At the r2SCAN+U shifted to the HSE06 gap level, MgFeO(PO4) (space group Cc) shows an E_onset (direct absorption, α = 1/μm) of 3.59 eV, a calculated energy difference ΔE (absorption onset minus band gap) of 0.02 eV, an E_onset (direct absorption, α = 10/μm) of 3.89 eV, a direct absorption coefficient at 589 nm of 0.00 per μm and an ideal solar cell efficiency for a 0.5 μm thick absorber with direct absorption only of 0.7 %.
According to r2SCAN shifted to the HSE06 gap + SOC, Rb2Bi2(SeO3)3F2 (space group Cm) has an E_onset (direct absorption, α = 1/μm) of 3.93 eV, a calculated energy difference ΔE (absorption onset minus band gap) of 0.09 eV, an E_onset (direct absorption, α = 10/μm) of 4.29 eV, a direct absorption coefficient at 589 nm of 0.00 per μm and an ideal solar cell efficiency for a 0.5 μm thick absorber with direct absorption only of 0.1 %.